formula & case & functional & remark & core-level Hf 4f7/2 binding-energy shift (relative to the substrate's own line) [eV] \\
\hline
fluorinated monoclinic HfO2(001) surface with 7.6 bridging F atoms per nm² & surface Hf atom (bonded to 4 O and 2 F, and to Cl of the adsorbate; 1.0 Å below the adsorbate-free surface's top heavy atom) beside intact adsorbed HfCl4, surface concentration Γ = 0.95 nm⁻² & HSE06 ΔSCF on r²SCAN+rVV10 geometries & its lab check passed, but had no case like this; one of several forms of this termination; the surface is metastable, as it has a lower form; less sure for a transition metal in a compound & 0.06 \\